Simulation summary

| Compound | System | Theory | Remark | Result |
|---|---|---|---|---|
| amorphous InGaZnO4 | Ga atom (bonded to 4 O; 2.43 Å from the defect) at an O vacancy (charge +2; the missing O was bonded to 1 In, 1 Ga and 1 Zn; nearest metals In at 2.2 Å, Ga at 2.4 Å, Zn at 2.7 Å, Zn at 2.8 Å and In at 3.2 Å) | r²SCAN | such values missed their lab check; a learned potential made the glass | ⁷¹Ga quadrupole coupling C_Q (eQV_zz/h) -20.6 MHz; quadrupolar asymmetry parameter ηQ 0.73 |
| non-crystalline In–Ga–Zn oxide with [In]:[Ga]:[Zn] = 1:3:2 | Ga atom (bonded to 5 O; 3.84 Å from the defect) at an O vacancy holding one H (charge +1; as H on metal; the missing O was bonded to 2 In, 1 Ga and 1 Zn; nearest metals In at 2.1 Å, In at 2.2 Å, Ga at 2.2 Å, Zn at 2.6 Å and Zn at 3.6 Å) | LAK on r2SCAN geometries | such values missed their lab check; a learned potential made the glass | ⁷¹Ga quadrupole coupling C_Q (eQV_zz/h) -12.0 MHz |
| amorphous Ga₂O₃ (a-Ga₂O₃) | Ga atom (bonded to 4 O; to 5 O without the defect; 3.61 Å from the defect) at an O vacancy holding two H (charge 0; as two H on metals; the missing O was bonded to 3 Ga; nearest metals Ga at 1.8 Å, Ga at 1.8 Å, Ga at 2.5 Å, Ga at 3.1 Å and Ga at 3.5 Å) | HSE06 on r2SCAN geometries | such values missed their lab check; a learned potential made the glass | ⁷¹Ga quadrupole coupling C_Q (eQV_zz/h) 11.7 MHz |
| non-crystalline In–Ga–Zn oxide with [In]:[Ga]:[Zn] = 1:2:1 | Ga atom (bonded to 4 O at 1.82 to 1.87 Å), sample 2, generated by quenching, no defect introduced | r2SCAN with semicore states | such values missed their lab check; a learned potential made the glass | ⁷¹Ga quadrupole coupling C_Q (eQV_zz/h) -14.1 MHz |
| indium gallium oxide (amorphous, 1 In per 1 Ga) | Ga atom (bonded to 4 O; 3.28 Å from the defect) at interstitial H (charge -1; as H on metal; nearest metals Ga at 1.6 Å, In at 1.8 Å, Ga at 3.3 Å, In at 3.3 Å and In at 3.5 Å) | LAK on r2SCAN geometries | such values missed their lab check; a learned potential made the glass; usually not the lowest form at this charge; includes a lasting rearrangement of the glass | ⁷¹Ga quadrupole coupling C_Q (eQV_zz/h) -12.4 MHz |